Simulation summary

[PBEsol] orthorhombic Mg₂HgZnTe₄ (Pmm2), +1.6% biaxial strain parallel to (100), zero out-of-plane strain (remark: doubtful): static k value = 12
[r2SCAN+D4] AuS2Cl (C2221) (remark: doubtful): static k value = 9
[r2SCAN] orthorhombic PNO (I2₁2₁2₁), +1.6% uniaxial deformation along [100], cell otherwise fixed: static k value = 6
[PBEsol] monoclinic ordered Mg₀.₆Zn₀.₄S (C2/m): static k value = 35
[PBEsol] tetragonal MgB₂C₂ (I4/mcm): static k value = 35
[r2SCAN] rhombohedral La₂LuAlO₆ (R3̄): static k value = 32
[PBEsol] BaCa8As2P4 (P1): static k value = 17
[r2SCAN] orthorhombic Ra₃BaO₄ (Cmmm), in the unit cell of Ra₃SrO₄: static k value = 65
[r2SCAN+D3(BJ)] orthorhombic disodium tetrachloromercurate (Cmmm): static k value = 6
[PBEsol] tetragonal Rb₂NbSeCl₅ (I4mm), external pressure of 6 GPa (remark: doubtful): static k value = 8
[r2SCAN+D4] InAl3Sb4 (Pmm2), +1.6% uniaxial strain along [100]: static k value = 13
[PBEsol] tetragonal Li₂RaGeSe₄ (I4̄2m): static k value = 10
[PBEsol] tetragonal Sr₂ScSbO₆ (I4/m), (110)-plane biaxial strain: +0.8%: static k value = 24; vs measured: unstrained Sr2ScSbO6 (tetragonal): static permittivity = 12.5 (at 1 MHz)
[r2SCAN] trigonal zinc(II) sulfide (P3m1), +2% biaxial strain parallel to (112̄0), zero out-of-plane strain: static k value = 9; vs measured: unstrained ZnS (phase not stated): static permittivity = 8.7
[r2SCAN] rhombohedral Li₅HF₄ (R3̄m), (0001)-plane biaxial strain: +1%: static k value = 10
[PBEsol] monoclinic SrN₃I (P2₁/m): static k value = 12